Within HSE06, trigonal SrMg2PAs in P3m1, no. 156 is found to have an elastic stiffness c13 of 27.11 GPa, an elastic stiffness c33 of 100.5 GPa, an elastic stiffness c44 of 45.08 GPa, a VRH Poisson's ratio of 0.199, a polycrystalline P-wave velocity of 5.737 km/s and a polycrystalline transverse sound velocity of 3.515 km/s. tetragonal AgCu2GaO4 in I-42m, no. 121 was studied in PBEsol, where its elastic stiffness c13 equals 109.8 GPa, its elastic stiffness c33 equals 98.70 GPa, its elastic stiffness c44 equals 18.13 GPa, its highest spin moment of any atom equals 0.579 Bohr magnetons, its VRH Poisson's ratio equals 0.399 and its polycrystalline P-wave velocity equals 4.865 km/s. Within PBEsol, tetragonal AlPtNiZn in I-4m2, no. 119 is found to have an elastic stiffness c13 of 169.4 GPa, an elastic stiffness c33 of 239.0 GPa, an elastic stiffness c44 of 95.34 GPa, a direction-averaged Drude plasma frequency of 6.708 eV, an intraband plasma energy for polarisation parallel to the basal plane of 5.506 eV and an intraband plasma frequency ωp (E ∥ c) of 8.623 eV. Within PBEsol, rhombohedral SrIrCuZn in R3m, no. 160 is found to have an elastic stiffness c13 of 19.30 GPa, an elastic stiffness c33 of 104.2 GPa, an elastic stiffness c44 of 13.23 GPa, a direction-averaged Drude plasma frequency of 3.777 eV, an intraband plasma energy for polarisation parallel to the basal plane of 4.228 eV and a ρ × λ (directional average) of 19.55 10⁻¹⁶ Ω m². tetragonal Pt2CdGa in P4/mmm, no. 123 was studied in HSE06, where its elastic stiffness c13 equals 148.9 GPa, its elastic stiffness c33 equals 216.4 GPa, its elastic stiffness c44 equals 51.91 GPa, its VRH Poisson's ratio equals 0.372, its polycrystalline P-wave velocity equals 3.901 km/s and its polycrystalline transverse sound velocity equals 1.763 km/s. rhombohedral Mg4N2BrI in R-3m, no. 166 was studied in PBEsol, where its elastic stiffness c13 equals 23.34 GPa, its elastic stiffness c33 equals 137.2 GPa, its elastic stiffness c44 equals 27.28 GPa, its VRH Poisson's ratio equals 0.239, its polycrystalline P-wave velocity equals 5.745 km/s and its polycrystalline transverse sound velocity equals 3.366 km/s. Within r2SCAN, VB2 in R-3m is found to have an elastic stiffness c13 of 89.19 GPa, an elastic stiffness c33 of 752.9 GPa, an elastic stiffness c44 of 234.7 GPa, a VRH Poisson's ratio of 0.200, a polycrystalline P-wave velocity of 10.43 km/s and a polycrystalline transverse sound velocity of 6.388 km/s. tetragonal BaLu3 in P4/mmm, no. 123 was studied in BEEF-vdW, where its elastic stiffness c13 equals 22.06 GPa, its elastic stiffness c33 equals 43.92 GPa, its elastic stiffness c44 equals 14.19 GPa, its VRH Poisson's ratio equals 0.287, its polycrystalline P-wave velocity equals 2.432 km/s and its polycrystalline transverse sound velocity equals 1.330 km/s. trigonal SrZnO2 in P3121, no. 152 was studied in PBEsol, where its elastic stiffness c13 equals 73.88 GPa, its elastic stiffness c33 equals 131.9 GPa, its elastic stiffness c44 equals 32.52 GPa, its VRH Poisson's ratio equals 0.362, its polycrystalline P-wave velocity equals 5.251 km/s and its polycrystalline transverse sound velocity equals 2.439 km/s. tetragonal HfIn2Al in I-4m2, no. 119 was studied in PBEsol, where its elastic stiffness c13 equals 52.91 GPa, its elastic stiffness c33 equals 171.0 GPa, its elastic stiffness c44 equals 59.82 GPa, its VRH Poisson's ratio equals 0.244, its polycrystalline P-wave velocity equals 4.421 km/s and its polycrystalline transverse sound velocity equals 2.572 km/s. trigonal AgZn2 in P-3m1, no. 164 was studied in PBEsol, where its elastic stiffness c13 equals 68.56 GPa, its elastic stiffness c33 equals 186.1 GPa, its elastic stiffness c44 equals 22.81 GPa, its VRH Poisson's ratio equals 0.377, its polycrystalline P-wave velocity equals 3.974 km/s and its polycrystalline transverse sound velocity equals 1.767 km/s. Within BEEF-vdW, trigonal Al4AsSb3 in P3m1, no. 156 is found to have an elastic stiffness c13 of 23.46 GPa, an elastic stiffness c33 of 112.2 GPa, an elastic stiffness c44 of 24.30 GPa, a VRH Poisson's ratio of 0.256, a HV (empirical estimate) of 4.513 GPa and a polycrystalline P-wave velocity of 4.800 km/s. Within PBEsol, MgPdInSn in P3m1 is found to have an elastic stiffness c13 of 42.99 GPa, an elastic stiffness c33 of 141.4 GPa, an elastic stiffness c44 of 32.63 GPa, a direction-averaged Drude plasma frequency of 5.709 eV, an intraband plasma energy for polarisation parallel to the basal plane of 6.016 eV and an intraband plasma frequency ωp (E ∥ c) of 5.040 eV. Within PBEsol, tetragonal BaNi2Ge2O7 in I4/mmm, no. 139 (remark: not the ground state) is found to have an elastic stiffness c13 of 117.6 GPa, an elastic stiffness c33 of 315.8 GPa, an elastic stiffness c44 of 84.39 GPa, a highest spin moment of any atom of 1.476 Bohr magnetons, a VRH Poisson's ratio of 0.280 and a polycrystalline P-wave velocity of 6.651 km/s. SrAc2S2H4 in I4/mmm was studied in PBEsol+D3(BJ)+SOC, where its elastic stiffness c13 equals 40.64 GPa, its elastic stiffness c33 equals 82.26 GPa, its elastic stiffness c44 equals 41.85 GPa, its VRH Poisson's ratio equals 0.236, its polycrystalline P-wave velocity equals 4.430 km/s and its polycrystalline transverse sound velocity equals 2.603 km/s. tetragonal Hf2CuIn in P4/mmm, no. 123 was studied in HSE06, where its elastic stiffness c13 equals 108.9 GPa, its elastic stiffness c33 equals 131.6 GPa, its elastic stiffness c44 equals 52.87 GPa, its VRH Poisson's ratio equals 0.362, its polycrystalline P-wave velocity equals 3.740 km/s and its polycrystalline transverse sound velocity equals 1.738 km/s. Within HSE06, tetragonal Ag2ZnF4 in I-4, no. 82 is found to have an elastic stiffness c13 of 20.76 GPa, an elastic stiffness c33 of 31.14 GPa, an elastic stiffness c44 of 3.69 GPa and a VRH Poisson's ratio of 0.445. trigonal ZrSiC2 in P3m1, no. 156 was studied in SOGGA11, where its elastic stiffness c13 equals 129.2 GPa, its elastic stiffness c33 equals 234.9 GPa, its elastic stiffness c44 equals 30.89 GPa, its VRH Poisson's ratio equals 0.361, its polycrystalline P-wave velocity equals 7.252 km/s and its polycrystalline transverse sound velocity equals 3.383 km/s. Within PBEsol, tetragonal Cr6ZnSi in P4/mmm, no. 123 (remark: doubtful) is found to have an elastic stiffness c13 of 113.9 GPa, an elastic stiffness c33 of 209.0 GPa, an elastic stiffness c44 of 106.0 GPa, a highest spin moment of any atom of 1.597 Bohr magnetons, a VRH Poisson's ratio of 0.267 and a polycrystalline P-wave velocity of 5.873 km/s. Within PBEsol, hexagonal HfPdGe in P-6m2, no. 187 is found to have an elastic stiffness c13 of 109.8 GPa, an elastic stiffness c33 of 214.8 GPa, an elastic stiffness c44 of 71.49 GPa, a direction-averaged Drude plasma frequency of 4.564 eV, an intraband plasma energy for polarisation parallel to the basal plane of 3.526 eV and an intraband plasma frequency ωp (E ∥ c) of 6.133 eV. Within BLYP, tetragonal NbNi2 in I4/mmm, no. 139 is found to have an elastic stiffness c13 of 115.8 GPa, an elastic stiffness c33 of 317.2 GPa, an elastic stiffness c44 of 55.62 GPa and a VRH Poisson's ratio of 0.367. Within HSE06, tetragonal HfZrLi2 in P4mm, no. 99 is found to have an elastic stiffness c13 of 17.49 GPa, an elastic stiffness c33 of 35.46 GPa, an elastic stiffness c44 of 18.79 GPa, a VRH Poisson's ratio of 0.228, a polycrystalline P-wave velocity of 3.517 km/s and a polycrystalline transverse sound velocity of 2.088 km/s. Within HSE06, tetragonal NbIrCo2 in P4/mmm, no. 123 is found to have an elastic stiffness c13 of 182.8 GPa, an elastic stiffness c33 of 457.7 GPa, an elastic stiffness c44 of 207.7 GPa, a VRH Poisson's ratio of 0.245, a polycrystalline P-wave velocity of 6.334 km/s and a polycrystalline transverse sound velocity of 3.680 km/s. Within LDA, tetragonal AlB2N2P in I-4m2, no. 119 is found to have an elastic stiffness c13 of 139.1 GPa, an elastic stiffness c33 of 410.2 GPa, an elastic stiffness c44 of 210.6 GPa, a VRH Poisson's ratio of 0.190, a HV (empirical estimate) of 26.28 GPa and a polycrystalline P-wave velocity of 11.82 km/s. Within HSE06, hexagonal HfAuAl in P-6m2, no. 187 is found to have an elastic stiffness c13 of 94.32 GPa, an elastic stiffness c33 of 186.8 GPa, an elastic stiffness c44 of 80.75 GPa, a VRH Poisson's ratio of 0.273, a polycrystalline P-wave velocity of 4.448 km/s and a polycrystalline transverse sound velocity of 2.485 km/s. Within PBEsol, tetragonal WRh2Cu in I4/mmm, no. 139 is found to have an elastic stiffness c13 of 242.8 GPa, an elastic stiffness c33 of 414.0 GPa, an elastic stiffness c44 of 149.5 GPa, a direction-averaged Drude plasma frequency of 5.449 eV, an intraband plasma energy for polarisation parallel to the basal plane of 5.000 eV and an intraband plasma frequency ωp (E ∥ c) of 6.250 eV. Within PBEsol, rhombohedral Li4BaP2 in R-3m, no. 166 is found to have an elastic stiffness c13 of 13.37 GPa, an elastic stiffness c33 of 97.21 GPa, an elastic stiffness c44 of 26.33 GPa, a VRH Poisson's ratio of 0.188, a polycrystalline P-wave velocity of 5.451 km/s and a polycrystalline transverse sound velocity of 3.379 km/s. Within PBEsol, rhombohedral Mg3Zn4S7 in R3m, no. 160 is found to have an elastic stiffness c13 of 42.88 GPa, an elastic stiffness c33 of 123.4 GPa, an elastic stiffness c44 of 19.14 GPa, a VRH Poisson's ratio of 0.337, a polycrystalline P-wave velocity of 5.615 km/s and a polycrystalline transverse sound velocity of 2.783 km/s. chalcopyrite BeGeN2 was studied in PBEsol, where its elastic stiffness c13 equals 139.6 GPa, its elastic stiffness c33 equals 344.2 GPa, its elastic stiffness c44 equals 196.9 GPa, its VRH Poisson's ratio equals 0.209, its polycrystalline P-wave velocity equals 8.948 km/s and its polycrystalline transverse sound velocity equals 5.425 km/s. SnPAsO6 in P312 was studied in PBEsol, where its elastic stiffness c13 equals 69.37 GPa, its elastic stiffness c33 equals 173.2 GPa, its elastic stiffness c44 equals 41.35 GPa, its VRH Poisson's ratio equals 0.301, its polycrystalline P-wave velocity equals 6.616 km/s and its polycrystalline transverse sound velocity equals 3.530 km/s. Within r2SCAN, tetragonal WMo2Cr in P4/mmm, no. 123 is found to have an elastic stiffness c13 of 177.0 GPa, an elastic stiffness c33 of 500.1 GPa, an elastic stiffness c44 of 101.0 GPa, a VRH Poisson's ratio of 0.308, a polycrystalline P-wave velocity of 6.096 km/s and a polycrystalline transverse sound velocity of 3.213 km/s. Within PBEsol, RbScTe2 in R-3m is found to have an elastic stiffness c13 of 20.73 GPa, an elastic stiffness c33 of 59.58 GPa, an elastic stiffness c44 of 21.87 GPa, a VRH Poisson's ratio of 0.254, a polycrystalline P-wave velocity of 3.461 km/s and a polycrystalline transverse sound velocity of 1.988 km/s.